Computed values

- PbSiTeO6 in P-6c2: DFT (r2SCAN) electron effective mass m* 0.47 mₑ
- Ba2Zn3 in R-3m: MACE-MPA-0 (machine-learned potential) bulk elastic modulus 18 GPa
- Re5Fe in Cmmm, on the lattice of Mn5Fe: PET-OMat-S (machine-learned potential) bulk elastic modulus 952 GPa
- B20 manganese monogermanide, spins tetrahedral: DFT (PBEsol) V/N 12.5 Å3/atom